Calculated properties

At the r²SCAN level, a neutral Ni vacancy (site 1 of 4) in Fe2Ni9Zn (P4/mmm) (48-atom cell) shows a mean density of states in a window of roughly ±0.4 eV centred on EF of 0.614 states/eV per atom, a spin polarisation near the Fermi level of -50.61 %, a net spin magnetic moment per cell of 45.73 μB and a largest atomic spin magnetic moment of 3.157 μB. At the MACE-MPA-0 (machine-learned potential) level, PdNi2Sn4 (R-3m) shows a formation enthalpy of -0.29 eV atom⁻¹. At the LDA level, a 2D form of PdMnTe2 (#160) (2 layers) (remark: doubtful) shows a work function of 5.00 eV. According to r²SCAN, Ru(Ta) in alpha-Ta2C (#164) (1 in 18) has a ΔE_sub of 1.86 eV. According to HSE06, Ge4C (#12) has a calculated energy band gap of 0.00 eV. According to PBEsol, neutral Ba(i) in CoBaSi (#129) (24-atom cell) has a mean density of states in a window of roughly ±0.4 eV centred on EF of 0.755 states/eV per atom and a largest atomic spin magnetic moment of 0.000 μB. According to PBEsol, the (11-20) facet of V3ZrC4 (#166) (4.5 Å film) has a mean density of states in a window of roughly ±0.2 eV centred on EF of 0.567 states/eV per atom. According to HSE06, Ge substituting for Cu in LaCuO3 (R-3c) (1 in 8) has a mean density of states in a window of roughly ±0.4 eV centred on EF of 0.206 states/eV per atom. At the PET-OMat-S (machine-learned potential) level, Mn3Nb2Ge (#194) shows a cell volume per atom of 13.8 Å^3/atom. According to r²SCAN, AlZn2AgLa4 (#166) has a lattice parameter along the a axis of 5.352 angstrom and a unit-cell parameter c of 26.26 angstrom. According to r2SCAN+rVV10, neutral v(La) (site 2 of 5) in AlYLa14 (#123) (32-atom cell, from the pure elements) (remark: doubtful: it includes the strain energy of another functional's geometry) has a formation energy of 1.75 eV. At the PBEsol level, a neutral Cd vacancy (site 1 of 2) in PbCdSnTe3 (P1) (36-atom cell, from the pure elements) shows a formation energy of 0.94 eV. At the MACE-MPA-0 (machine-learned potential) level, Rh3CoTiMg3 (#24) shows a polycrystalline transverse sound velocity of 2.963 km s⁻¹ and a ΘD (elastic) of 401.8 K. According to MS-B86bl, C(N) in TaMgN2 (#141) (1 in 16) (remark: doubtful: it includes the strain energy of another functional's geometry) has a ΔE_sub of 1.81 eV. According to PBEsol, the (110) facet of RuCrNbTa (#99) (4.4 Å film) has a magnetization M of 0.20 μB per atom. At the r²SCAN level, a (100) film of FePt2Ni8 (about 12 Å thick (on the ordered crystal's own axes), with Mn for the outermost Pt) shows a magnetization M of 1.19 μB per atom.